DFT results

Task: estimate the r2SCAN result for L10 PtCo(100) [P4/mmm, No. 123].
Answer: surface energy per unit area 2.20 J/m²

Task: estimate the r2SCAN result for ZnPt2Ti(114) [I4/mmm, No. 139].
Answer: surface energy per unit area 2.07 J/m²

Q: What does r2SCAN give for FeLa2O4(116) [I4/mmm, No. 139]?
A: The surface energy per unit area is 0.92 J/m².

Q: What does r2SCAN give for Cu4MgSc5(120) [P4/m, No. 83]?
A: The surface energy per unit area is 1.47 J/m².

Q: What does r2SCAN+rVV10 give for tetragonal calcium titanate perovskite(211)?
A: The surface energy per unit area is 1.46 J/m².

Task: estimate the r2SCAN result for PdNi2Co3(001) [C2/m, No. 12].
Answer: surface energy per unit area 1.61 J/m²

Q: What does r2SCAN+rVV10 give for SnBeCu2Te4(102) [I-4, No. 82] (remark: may be polar)?
A: The surface energy per unit area is 0.56 J/m².

Q: What does r2SCAN+rVV10 give for the (110) surface of RbScAl4CSe6 [F-43m] (remark: may be polar)?
A: The surface energy per unit area is 0.90 J/m².

Q: What does r2SCAN give for WMgSrBaO6(210) [F-43m, No. 216]?
A: The surface energy per unit area is 1.27 J/m².

Q: What does r2SCAN give for Al5Ni8Mn7(11-23) [R3m, No. 160]?
A: The surface energy per unit area is 1.93 J/m².

Q: What does r2SCAN give for PbTaZr2LuC3(0001) [P63mc, No. 186]?
A: The surface energy per unit area is 1.37 J/m².

Q: What does r2SCAN give for Mo2TiB2(201) [P4/mbm, No. 127]?
A: The surface energy per unit area is 3.03 J/m².